Calculated properties

* PdNiLaSi2 (space group I-4m2): r2SCAN meta-GGA interband ε2 at 3 eV 10, interband ε2 at 5 eV 9.8